| formula | space group | method | remark | magnetic moment per atom [μB per atom] |
|---|---|---|---|---|
| La7Ga16ZrO36 | P1 | r2SCAN | the magnetic order is undecided | 0.0 |
| CaHg₂ | #191 | r2SCAN+rVV10 | - | 0.0 |
| Ti₈C₂N₃ | #166 | r2SCAN | - | 0.0 |
| orthorhombic barium silicide | - | r2SCAN+rVV10 | - | 0.0 |
| Co8Si | I4/mmm | r2SCAN | - | 1.5 |
| Rb₂Cd₃SnP₄ | #164 | HSE06+D3 | - | 0.0 |
| CaVO₂ | #166 | HSE06 | - | 0.0 |
| Mn₃C₂ | #167 | r2SCAN | - | 1.4 |
| cadmium oxyorthosilicate (Cd₃SiO₅) | #129 | r2SCAN+rVV10 | - | 0.0 |
| Zr₄CoNi | #97 | r2SCAN | - | 0.0 |
| Ni₇PdSi₈ | #2 | PBEsol | - | 0.0 |
| Pd₂ThO₄ | #88 | r2SCAN | - | 0.0 |